ωB97M-V/SMD//B3LYP-D4 gives hydrolysis of the Sc–O bond in the Sc2O3 cluster model Sc(OH)2(H2O)-OSc(OH)2(H2O) by H2O in aqueous solution (hydrolysis pathway, in pure water, 3 extra water molecules treated explicitly) (remark: this method missed its lab check; the metal has fewer neighbors than in many solids, so may react far more easily than its film; the metal may hold too few waters; ωB97M-V's barriers on metals are below measured ones; forms with a further bridge, which can be much lower, were left out) a ΔE‡_elec(gas) contribution to ΔG‡ (25 °C) of 39.5 kJ/mol, an implicit solvation contribution to the free energy barrier at 25 °C of -4.3 kJ/mol, a ZPE part of the Gibbs barrier (25 °C) of -0.6 kJ/mol, a thermal enthalpy term ΔH‡_therm of the Gibbs energy of activation at 25 °C of -4.4 kJ/mol and an entropy correction (-TΔS) to the Gibbs activation energy at 25 °C of 8.4 kJ/mol. rev-vdW-DF2 gives a 180°-rotated stack of monolayer CdCl2 on monolayer GaSe sliding from AbbA BaC registry to AbbA CbA registry (stacking listed bottom to top, anions in uppercase, layers strained to a common in-plane lattice constant) (remark: not checked against measurements; sensitive to the choice of valence shells) an interlayer binding energy (in AbbA CbA stacking) of 13.49 meV/Å², an interlayer sliding barrier from the AbbA CbA stacking of 13.61 meV per unit cell, a sliding barrier per area (out of AbbA CbA stacking) of 1.090 meV/Å², an interlayer sliding barrier out of the AbbA BaC stacking of 12.10 meV per unit cell and a peak interlayer shear stress (out of AbbA CbA stacking) of 250 MPa.